DFT results

Compound	Case	Method	Remark	Result
gaseous AsOF3	name: trifluorooxoarsenic	ωB97M-V without VV10//ωB97X-D3(BJ)	-	total dipole moment 1.28 D
bare TiN(100) versus amorphous SiO2 with 4.1 OH per nm²	initial uptake of bis(ethylbenzene)molybdenum after the inhibitor trimethoxy(propyl)silane (100 Pa; a full layer wherever it stays), precursor at 10 Pa	transition-state theory on r2SCAN+rVV10 (no better than guessing on published processes)	this method missed its lab check on sticking probabilities; first steps on ideal surfaces, not a film's selectivity; one patch of a glass that a learned potential made; the limits are for a further step that takes 1 s or no time; the slab has a lower form; this approach missed its lab check on selectivity; uptake on SiO2 is rough; uptake on TiN(100) may be too high	lower bound of log10 of the TiN(100)-to-SiO$_{2}$ uptake-rate ratio at 150 °C -14.0; lower bound of log10 of the TiN(100)-to-SiO$_{2}$ uptake-rate ratio at 250 °C 1.5; lower bound of log10 of the TiN(100)-to-SiO$_{2}$ uptake-rate ratio at 350 °C 1.3; log10(r_TiN(100)/r_SiO$_{2}$) upper bound (150 °C) -12.5; log10(r_TiN(100)/r_SiO$_{2}$) upper bound (250 °C) 5.4; log10(r_TiN(100)/r_SiO$_{2}$) upper bound (350 °C) 6.7
Yb-doped layered hexagonal GaN (33.3% of cation sites, layers held flat)	zero stress, one Ga$_{32}$Yb$_{16}$N$_{48}$ special quasirandom structure (SQS)	r2SCAN+rVV10	-	mean Bader charge on Ga atoms 1.64 e; mean Bader charge on Yb atoms 1.94 e; mean Bader charge on N atoms -1.74 e
thermally activated atomic layer deposition of Ir on iridium (111) from (η⁵-C5H5)Ir(1,5-COD), HI and H$_{2}$ dosed in that order	doses: 10 Pa for 2 s then 100 Pa for 10 s then 100 Pa for 10 s, with 5 s purges, cod: 1,5-cyclooctadiene	a mean-field microkinetic model on r2SCAN+rVV10//rev-vdW-DF2 (worse than guessing on published processes)	this model missed its lab check; the model has no sink for the precursor's carbon, so any that stays limits growth; no sign that the precursor is stable	ALD process window, max. temperature (50–400 °C scanned) 400 °C
SiO$_{2}$ on (001) silicon (model 4)	Si atom (bonded to 4 O at 1.60 to 1.62 Å; 6.1 Å into the amorphous SiO2 from the interface) in a stack	PBEsol ΔSCF on HSE06 geometries	atoms' shifts narrowly missed their lab check; one small model of the interface; the frozen core made Si's shifts 12% too large in test molecules; includes this model's interface dipole	core-level shift (CLS) of Si 2p from its mean binding energy at interior sites of the silicon layer 3.97 eV; initial-state contribution to the Si 2p core-level shift relative to the mean line inside the Si 1.58 eV; screening contribution to the Si 2p binding energy shift relative to the average in the interior of the Si layer 2.39 eV
CH2CCHC adsorbed on Al/Ir-terminated IrAl(110)	-	rev-vdW-DF2	-	shortest adsorbate-to-substrate C–Ir bond distance 2.02 Å; shortest adsorbate-to-substrate C–Al bond distance 2.02 Å; longest C-C bond length in the adsorbate 1.49 Å; maximum C–H bond distance in the adsorbate 1.10 Å
hydrogen-passivated silicon (001) surface with 2×1 periodicity	reaction SiH4(g) + H* → SiH3* + H2(g) (exchange with a surface group; the molecule's Si atom gives one of its own H atoms to the leaving group, and takes the surface's) at a surface Si atom, surface cell area 2.36 nm²	r2SCAN+rVV10	-	transition-state interatomic distance of the Si–Si bond made in the reaction 3.71 Å; d(Si–H) at the TS (bond formed) 2.81 Å; transition-state interatomic distance of the H–H bond made in the reaction 1.15 Å; TS bond length r(Si–H), shortest of 3 bonds broken in the reaction 1.50 Å; TS bond length r(Si–H), longest of 3 bonds broken in the reaction 1.65 Å; lower bound on ν‡ (imaginary mode, absolute value) 1055 1/cm
gas-phase reaction Ru(C2H5)Cp(CO) + HOSiH2OSiH2OH → RuH(OSiH2OSiH2OH)(C2H5)Cp(CO)	second reactant: a molecular model of a pair of neighbouring silanols; surface modeled: silica	ωB97M-V//ωB97X-D3(BJ)	not checked against measurements; a proton relay through the neighboring OH wasn't searched, and can be far lower	enthalpy barrier at 298 K with respect to the free reactants on the singlet potential energy surface 72.1 kJ mol⁻¹